{"compound": "Ba2Cu2Te", "space_group": "R-3m", "system": "(01-12) surface", "method": "r2SCAN", "work function Φ [eV]": 3.15}
{"compound": "rhombohedral ordered ZnTe0.8S0.2", "space_group": "R3m", "method": "HSEsol", "heat of formation [eV atom⁻¹]": -0.61}
{"compound": "trigonal Ra2P2S6", "space_group": "P31m", "system": "spin-unpolarized", "method": "r2SCAN+rVV10", "calculated E_gap [eV]": 2.54}
{"compound": "CaMg2Te3", "space_group": "Pnnm", "method": "r2SCAN+rVV10", "volume per atom [Å3/atom]": 32.8}
{"compound": "orthorhombic RbCdBr3", "space_group": "Pnma", "system": "(101) facet", "method": "r2SCAN", "E_surf [J/m^2]": 0.22}
{"compound": "orthorhombic AgTaS3", "space_group": "Cmcm", "method": "HSE06", "calculated smallest valence-to-conduction band separation at the same k-point [eV]": 0.81}
{"compound": "tetragonal La3Mo2N6", "space_group": "I4/mmm", "method": "r2SCAN", "volume per atom [Å3/atom]": 14.6}
{"compound": "tetragonal CdPdIn2Te4", "space_group": "I-42m", "method": "r2SCAN", "volume per atom [Å3/atom]": 33.7}